Calculated properties

| compound | space group | theory | result |
|---|---|---|---|
| Na$_2$HgTe$_2$ (sodium mercury telluride) | Ibam | r2SCAN+rVV10 | Bader volume averaged over Na sites 10.7 Å³; Bader volume averaged over Hg sites 26.8 Å³; Bader volume averaged over Te sites 52.1 Å³ |
| half-Heusler DyAuPb | - | r²SCAN | Bader volume averaged over Dy sites 18.2 Å³; Bader volume averaged over Au sites 28.5 Å³; Bader volume averaged over Pb sites 31.1 Å³ |
| Cs2Mg2Po3 | C2/m | r2SCAN+rVV10 | Bader volume averaged over Cs sites 42.3 Å³; Bader volume averaged over Mg sites 8.1 Å³; Bader volume averaged over Po sites 64.3 Å³ |
| Rb$_3$CuTe$_2$ (rubidium copper telluride) | R$\bar{3}$c | r2SCAN+rVV10 | Bader volume averaged over Rb sites 33.3 Å³; Bader volume averaged over Cu sites 31.2 Å³; Bader volume averaged over Te sites 61.8 Å³ |
| V$_2$WS$_6$ (vanadium tungsten sulfide) | C2/m | r2SCAN+rVV10 | Bader volume averaged over V sites 8.5 Å³; Bader volume averaged over W sites 12.7 Å³; Bader volume averaged over S sites 22.0 Å³ |
| SrY2RhO6 | P21/c | r²SCAN | Bader volume averaged over Y sites 13.1 Å³; Bader volume averaged over Sr sites 16.3 Å³; Bader volume averaged over Rh sites 11.1 Å³; Bader volume averaged over O sites 13.8 Å³ |
| Pa$_2$FePt$_3$Si$_4$ (protactinium iron platinum silicide) | P$\bar{4}$m2 | r²SCAN | Bader volume averaged over Pa sites 20.1 Å³; Bader volume averaged over Fe sites 13.1 Å³; Bader volume averaged over Pt sites 23.0 Å³; Bader volume averaged over Si sites 11.3 Å³ |
| ZnGa8 | I4/mmm | r²SCAN | Bader volume averaged over Zn sites 15.4 Å³; Bader volume averaged over Ga sites 17.7 Å³ |
| Ti$_2$CBi | P6$_3$/mmc | r²SCAN | Bader volume averaged over Ti sites 10.2 Å³; Bader volume averaged over C sites 14.8 Å³; Bader volume averaged over Bi sites 28.4 Å³ |
| Ca$_3$Cu$_2$Ga$_9$ intermetallic | Immm | r²SCAN | Bader volume averaged over Ca sites 13.5 Å³; Bader volume averaged over Cu sites 16.2 Å³; Bader volume averaged over Ga sites 20.1 Å³ |
| Tl$_3$VSe$_2$S$_2$ | Fmm2 | r2SCAN+rVV10 | Bader volume averaged over Tl sites 28.9 Å³; Bader volume averaged over V sites 10.3 Å³; Bader volume averaged over Se sites 32.6 Å³; Bader volume averaged over S sites 29.5 Å³ |
| RbCuSbCl$_5$ | C2/c | r2SCAN+rVV10 | Bader volume averaged over Rb sites 28.6 Å³; Bader volume averaged over Cu sites 15.1 Å³; Bader volume averaged over Sb sites 19.0 Å³; Bader volume averaged over Cl sites 32.6 Å³ |
| In5Ga5Sn | P-6m2 | r²SCAN | Bader volume averaged over In sites 25.5 Å³; Bader volume averaged over Ga sites 19.6 Å³; Bader volume averaged over Sn sites 30.4 Å³ |
| Ru3Ir7 | C2/m | r²SCAN | Bader volume averaged over Ru sites 12.6 Å³; Bader volume averaged over Ir sites 14.6 Å³ |
| Cs$_2$Rb$_2$OCl$_2$ | I4/mmm | r2SCAN+rVV10 | Bader volume averaged over Cs sites 41.2 Å³; Bader volume averaged over Rb sites 26.4 Å³; Bader volume averaged over O sites 18.0 Å³; Bader volume averaged over Cl sites 40.8 Å³ |
| AgVO(AsO$_4$) | C2/c | r2SCAN+U | Bader volume averaged over Ag sites 17.2 Å³; Bader volume averaged over V sites 7.0 Å³; Bader volume averaged over As sites 7.5 Å³; Bader volume averaged over O sites 12.8 Å³ |